{"compound": "elementary step CNH* → CN* + H* at the Al/Ir-terminated (110) surface of IrAl", "method": "rev-vdW-DF2", "remark": "this method missed its lab check", "barrier height from the adsorbed reactant to the transition state [eV]": 0.95}